PET-OMat-S (machine-learned potential) predicts that the (0001) surface of 4H-Ge [P63/mmc] (6.7 Å film, hydrogen-capped) has a surface energy γ relative to the bulk crystal and gas-phase H2 of 0.210 J m-2.